Simulation summary

HISS+SOC run on BaSrPtSi, (11-20) film, about 11 Å thick (on the ordered crystal's own axes), with La for the outermost Ba finished: vacuum work function = 3.03 eV
DFT-PBEsol run on Co3Ni2Al5, thin (101)-oriented layer, about 11 Å thick ({510} on the underlying cubic axes) finished: vacuum work function = 4.19 eV
DFT (LDA) run on CaInF6 (001) surface in Fm-3m, 8.6 Å film (remark: doubtful) finished: vacuum work function = 9.80 eV
DFT (r2SCAN) run on HfIr2Zn in Fm-3m, (110) surface, 11.0 Å film finished: vacuum work function = 4.62 eV
hybrid DFT (HSE06) run on MnFeAl2, (110) film, about 8 Å thick, with Co for the outermost Fe (remark: doubtful) finished: vacuum work function = 4.75 eV
DFT (LDA) run on CaTl3 (111) surface in Pm-3m, 11.0 Å film finished: vacuum work function = 3.85 eV
WC run on monoclinic RhBi2 (010) surface, 3.4 Å film finished: vacuum work function = 4.27 eV
DFT (r2SCAN) run on PdNiSn (10-10) surface in P-62m, 18.4 Å film finished: vacuum work function = 4.68 eV
optPBE-vdW run on Ni7Al3 (010) surface in C2/m, 3.6 Å film finished: vacuum work function = 4.82 eV
r²SCAN+D3(BJ)-ATM run on Zr2Nb2CN3 (11-20) surface in R3m, 7.9 Å film finished: vacuum work function = 3.16 eV
DFT (LDA) run on Ti2NAs (11-20) surface in R3m, 4.7 Å film finished: vacuum work function = 4.23 eV
DFT (r2SCAN) run on SrLaZn2Si2 (11-20) surface in P-3m1, 8.4 Å film finished: vacuum work function = 3.24 eV
DFT-PBEsol run on Ti2NbZn3 (110) surface in P4/mmm, 7.9 Å film finished: vacuum work function = 4.05 eV
MS-B86bl run on Ni4AgS8 (001) surface in F-43m, 4.8 Å film finished: vacuum work function = 5.59 eV
DFT (r2SCAN) run on Sr2Cu in I4/mcm, (101) surface, 10.3 Å film finished: vacuum work function = 2.53 eV
v2-sregTM run on Hf2MnIn (110) surface in P4/mmm, 4.4 Å film finished: vacuum work function = 4.26 eV
DFT (r2SCAN) run on Ti5O2 in C2/c, (001) surface, 13.4 Å film finished: vacuum work function = 3.02 eV
DFT-PBEsol run on niobium diarsenide (100) surface in C2/m, 4.1 Å film finished: vacuum work function = 5.02 eV
r²SCAN+D3(BJ)-ATM run on Y3CuAl5 (10-10) surface in P-62m, 18.1 Å film finished: vacuum work function = 3.31 eV
BEEF-vdW run on CaNiAsN (100) surface in P4/nmm, 5.5 Å film finished: vacuum work function = 3.45 eV
hybrid DFT (HSE06) run on Cr2Pd2C in R-3m, (10-11) surface, 7.2 Å film (remark: doubtful) finished: vacuum work function = 4.39 eV
DFT (r2SCAN) run on Cu5Ge (100) surface in C2/m, 7.6 Å film finished: vacuum work function = 4.17 eV
hybrid DFT (HSE06) run on Mg5Cu (10-10) surface in P-62m, 18.4 Å film finished: vacuum work function = 3.41 eV
DFT (r2SCAN) run on BaPdInSn2 (100) surface in I4mm, 4.8 Å film finished: vacuum work function = 3.59 eV